nitrided SiO2 on 4H-SiC(11-20), Si atom (bonded to 4 C at 1.85 to 1.96 Å; 3.0 Å from the defect's centre; 5.3 Å into the 4H-SiC from the other interface) at interstitial H (charge +1; 7.3 Å into the 4H-SiC from the interface) in a stack by hybrid DFT (HSE06) (remark: one small model of the interface) -> intrinsic-atomic-orbital (IAO) charge of Si (ground state) 1.11 e
SiO2/Si0.75Ge0.25(110) strained to Si, Si atom (bonded to 1 F at 1.62 Å and 3 Si at 2.34 to 2.37 Å; bonded to the added F; 1.0 Å into the Si0.75Ge0.25 from the interface) at a Si dangling bond (backed by three Si, a centre of the Pb family) with added F (charge 0; 0.3 Å into the Si0.75Ge0.25 from the interface) in a stack by hybrid DFT (HSE06) (remark: one small model of the interface) -> intrinsic-atomic-orbital (IAO) charge of Si (ground state) 0.57 e